Simulation summary

| compound | space group | method | remark | result |
|---|---|---|---|---|
| Rb2CaCdCl6 | #225 | r2SCAN+rVV10 | - | field gradient Vzz (Rb) 0.00 ×10²¹ V/m²; field gradient Vzz (Ca) 0.00 ×10²¹ V/m²; field gradient Vzz (Cd) 0.00 ×10²¹ V/m²; field gradient Vzz (Cl) 7.01 ×10²¹ V/m²; field gradient's asymmetry (Cl) 0.00; quadrupole coupling size (Cl) 13.9 MHz |
| GePN3 | P21 | r2SCAN | - | electrons per atom (filled shells, N 2p) 4.4; band centre from the valence band top (filled shells, N 2p) -3.65 eV |
| K2CuPd3F12 | #12 | r2SCAN+U | - | mean Bader charge (K) 0.93 e; mean Bader charge (Cu) 1.43 e; mean Bader charge (Pd) 1.52 e; mean Bader charge (F) -0.65 e |
| C18H28N4O2S2Si | P-1 | r2SCAN+SOC | - | valence spin splitting 0.00 meV; valence spin splitting coefficient α 0.00 eV Å; conduction spin splitting 0.00 meV; conduction spin splitting coefficient α 0.00 eV Å |
| RbNiFeF6 | #149 | r2SCAN+U | - | effective density of valence states at 300 K 2.8e+21 per cm³; distance to the next valence band of its spin 0.00 eV; distance to the valence top of the other spin 0.16 eV |
| KNaAs3 | #69 | r2SCAN+rVV10 | - | mean electron effective mass 0.34 m_e |
| Ba2LaZn6 | P6/mmm | r2SCAN | - | mean Bader charge (Ba) 1.15 e; mean Bader charge (La) 1.37 e; mean Bader charge (Zn) -0.61 e |
| La2Ir4InSb3 | #115 | r2SCAN | - | absorption of a small sphere in water (400 to 700 nm) 15 μm²/μm³; absorption of a small sphere in water (700 to 1350 nm) 7.1 μm²/μm³ |
| Fe3Cm(BO3)4 | #155 | r2SCAN+U | - | energy above hull 12 meV/atom; density 5.31 g/cm³; net moment 0.00 μB per formula unit; formation energy with spin-orbit coupling -2.460 eV/atom |
| CsNaTiSe3 | #63 | r2SCAN+rVV10 | - | mean Bader basin volume (Cs) 39.6 Å³; mean Bader basin volume (Na) 9.6 Å³; mean Bader basin volume (Ti) 10.5 Å³; mean Bader basin volume (Se) 39.7 Å³ |
| chromium(II) phosphate | #14 | r2SCAN+U | - | elastic constant (C46) -2.4 GPa |
| GdO2 | #12 | r2SCAN | - | field gradient Vzz (Gd) 4.76 ×10²¹ V/m²; field gradient's asymmetry (Gd) 0.48; quadrupole coupling size (Gd) 146 MHz; highest NQR line (Gd) 75.9 MHz |
| Y2MgRh4Si3 | #115 | r2SCAN | - | resistivity times mean free path along worst axis 21.3 ×10⁻¹⁶ Ω m² |
| ordered Ba0.5Ca0.5Ga2 | #71 | r2SCAN | - | width of hyperbolic range 0.00 eV; mean interband ε2 from 800 to 2500 nm 20 |
| Sc4Ga3Si | Pmm2 | r2SCAN | - | nearest neighbours (Ga–Si) 2.49 Å; nearest neighbours (Ga–Ga) 2.52 Å; nearest neighbours (Sc–Si) 2.82 Å; nearest neighbours (Sc–Ga) 2.83 Å |
| Na5Li3Ti5O14 | #1 | HSE06 | - | computed band gap 4.88 eV |
| Rb2GeBr5Cl | I4mm | r2SCAN+rVV10 | - | electron mass (in the ab plane) 0.36 m_e; electron mass (along c) 0.39 m_e |
| Sc4Ru2PdZn | #166 | r2SCAN | metallic, and in good metals electrons carry most of the heat | bulk over shear modulus 2.67; longitudinal sound speed 5.33 km/s; transverse sound speed 2.66 km/s; mean sound speed 2.99 km/s; Debye temperature 346 K; minimum lattice thermal conductivity 0.90 W/(m K) |
| Y2RuPt3Ge4 | P-4m2 | r2SCAN | - | interband ε2 (0.5 eV) 36; interband ε2 (0.75 eV) 37; interband ε2 (1 eV) 28; interband ε2 (1.25 eV) 28; interband ε2 (1.5 eV) 23; interband ε2 (2 eV) 18 |
| CuPt3O6 | #65 | r2SCAN+U | - | colour CIELAB (L*) 64; colour CIELAB (a*) 8; colour CIELAB (b*) -2; colour CIELAB (C*) 8 |
| Rb3Ce2NdS6 | #12 | r2SCAN+rVV10 | - | other spins edge below the valence band top 2.03 eV; other spins edge above the conduction band bottom 0.10 eV |
| Sr2LaAl2O7 | I4/mmm | r2SCAN | - | resistivity times mean free path along worst axis 89.4 ×10⁻¹⁶ Ω m²; spin polarisation of current -99 % |
| SrCu5In2 | Immm | r2SCAN | - | formation energy -0.05 eV/atom |
| TaVRuGa | F-43m | r2SCAN | - | computed band gap 0.00 eV |